α-cristobalite SiO2(101) with 4.9 single Si-OH groups per nm², reaction O-H* + O-AlCl2* → (O)2AlCl* + HCl (later ligand exchange; following O-H* + AlCl3 → O-AlCl2* + HCl; the grafted Al is bonded to one O and one OH of the surface), in-plane supercell area 1.63 nm²; r2SCAN+rVV10; ΔZPE‡ -0.13 eV; ZPE(separated products) − ZPE(initial state) -0.15 eV
surface-fluorinated α-Al2O3(0001), 10.2 F nm⁻², ligand transfer F* + AlCl(CH3)2 → Cl* + AlF(CH3)2, which hands Cl to a top Al atom (originally bonded to 2 O and 2 F), 1.37 nm² slab cell; r2SCAN+rVV10 (remark: the starting site has a lower form); zero-point energy correction to the activation barrier, relative to the adsorbed state 0.00 eV; ZPE correction to the transition-state energy (vs. separated reactants) 0.04 eV; ΔZPE of adsorption before reaction 0.04 eV; zero-point correction to ΔEr, non-interacting reactants to non-interacting products -0.01 eV